monoclinic Sr2Y3Te6 [C2/m, no. 12] by r2SCAN+rVV10 => colour CIELAB (L*) 56, colour CIELAB (a*) -1, colour CIELAB (b*) -13, colour CIELAB (C*) 13
monoclinic Ba3AsP [P21/c, no. 14] by r2SCAN+rVV10 => energy of formation -1.3 eV/atom